DFT results

Crystal & System & Functional & Remark & Result \\
\hline
Zn substituting for Rh at the Σ5 (310)[001] symmetric tilt grain boundary in CsCl-type RhAl & substituting for Rh 2.1 Å from the boundary plane, one solute atom per 0.84 nm² & r²SCAN & not checked against measurements & solute binding energy relative to a substitutional site in bulk RhAl, negative if bound -0.61 eV \\
Cu_Rh substitutional defect at the coincidence interface between RhAl(110) and O-terminated SiO$_2$(0001) (α-quartz) & 1.25 nm² of interface per solute atom, surface cell ratio 10:6, relative rotation 0°, residual SiO$_2$ strain 0.9% / -1.1% & r²SCAN & not checked against measurements; an idealized interface, with no sites tried inside the SiO2; the partner has distorted & minimum segregation energy over all sites, relative to a substitutional site in bulk RhAl (negative if bound) -2.85 eV \\